At the r2SCAN meta-GGA level, Rh₂CuIn (space group Fm3̄m) shows an energy of formation of -0.21 eV per atom.

At the HSE06 hybrid DFT level, Al₂TiSnO₆ (space group P3̄) shows a calculated band gap of 2.60 eV.

According to r2SCAN meta-GGA, ScCuZnP2 (space group P3m1) has a volume of 16.2 Å³ per atom.

According to r²SCAN+U, Fe₂Si₂O₅(OH)₄ (space group P1) has a density of 3.00 g/cm³ and an energy above competing phases of 32 meV/atom.

According to spin-polarised G0W0 from r²SCAN (with PBEsol+U's spin-orbit coupling added), CoCrO₄ (cobalt(II) chromate) (space group Cmcm) (start: r²SCAN) has a band gap by G0W0 from r2SCAN with spin-orbit coupling of 1.87 eV, a splitting of the conduction edge between the spins by G0W0 from r2SCAN with spin-orbit coupling of 0.00 eV and a margin from the conduction edge up to the lowest empty d level by G0W0 from r2SCAN with spin-orbit coupling of 0.00 eV.

According to r²SCAN+U, Na7Mn2Cl8F3 (space group R-3m) has a largest atomic moment of 4.06 μB, a magnetisation of 0.00 T and a lead of parallel spins over the best other order of -13.7 meV per magnetic atom.

According to r²SCAN+rVV10, NaAcSiSe₄ (space group P2₁) has a volume of 27.8 Å³ per atom.

At the r2SCAN meta-GGA level, BaPd2Pb3 (space group P6/mmm) shows an energy of formation of -0.41 eV per atom.

According to r2SCAN meta-GGA, Sr₄Hg₅O₈I₂ (space group C2/m) has a net moment of 0.00 μB per atom.

At the r2SCAN meta-GGA level, UTaN₃ (space group Pnma) shows a net moment of 0.00 μB per atom.

Experimentally, SbSeI (Pnma) has a band gap of 1.7 eV. At the r²SCAN+rVV10 level, SbSeI (space group C2/m) shows a calculated band gap of 1.35 eV.

According to r2SCAN meta-GGA, KAgS (space group P4/nmm) has an energy of formation of -0.77 eV per atom.

According to r2SCAN meta-GGA, RaCu2O4 (space group Cmmm) has a density of 5.72 g/cm³ and a cohesive energy of 4.31 eV/atom.

According to r²SCAN+rVV10, LiAgAl₂S₄ (space group I4̄) has a net moment of 0.00 μB per atom.

According to r²SCAN+U+rVV10, MoCl₃ (molybdenum trichloride) (space group Pnna) has a net moment of 0.00 μB per atom.

According to r²SCAN+U, Be4CrO5 (space group P42/mmc) has a largest atomic moment of 2.77 μB, a magnetisation of 0.00 T and a lead of parallel spins over the best other order of -489 meV per magnetic atom.